Calculated properties

crystal, symmetry, case, theory, result
Cd6InSb4I3, I-4m2, -, r2SCAN+rVV10, density 5.37 g/cm³; decomposition energy (negative if stable) 46 meV/atom; E_coh 2.12 eV per atom
trigonal Ca9O2Sn3, P-3m1, -, DFT (r2SCAN), magnetic moment 0.00 Bohr magnetons per atom
kotulskite (palladium monotelluride), P6_3/mmc, -, "the Boltzmann equation for a metal (on r2SCAN's electron-phonon coupling, with PBEsol's spin-orbit correction)", "electron MFP at room temperature (r²SCAN, incl. SOC correction if any) 4.0 nm; ρph(300 K) from r2SCAN with any SOC correction 34.50 μΩ-cm; electrical resistivity of a square nanowire 8 nm wide at room temperature (r2SCAN, with any SOC correction) 39.0 μΩ-cm; electron momentum relaxation time at room temperature (Drude model) 5.0 fs; resistivity anisotropy ρ_max/ρ_min (r2SCAN, with any spin-orbit correction) 1.45; minimum over directions of the phonon-limited resistivity ρ at room temperature (r2SCAN, with SOC correction if any) 27.40 μΩ-cm"
monoclinic MoNa4O5, P2_1/c, temperature: 300, DFT (r2SCAN), phonon thermal conductivity along the c axis at room temperature from r2SCAN Boltzmann transport calculations 2.36 W/m·K